First-principles data

Task: estimate the HSE06+D3 result for H₂HgF₄ (C2/m) (remark: doubtful: two programs disagree under rVV10).
Answer: calculated band gap 4.50 eV

Q: What does r²SCAN give for Ti₃MoAl₄ (C2/m)?
A: The calculated band gap is 0.00 eV.